Calculated properties

compound  space group  theory  shear modulus G [GPa]  elastic modulus (E) [GPa]
Sc₃MnC₄  Immm, #71  r2SCAN  132.2  314